DFT results

rhombohedral PbHfO3 (lead hafnium oxide) (R-3), (11-20) surface plane, 11.0 Å thick film / r²SCAN / surface energy per unit area: 0.82 J m⁻²
rhombohedral Hf2GeSb (R3m) / r2SCAN+SOC / D(E) averaged from about 0.4 eV below to about 0.4 eV above EF: 0.473 states/eV per atom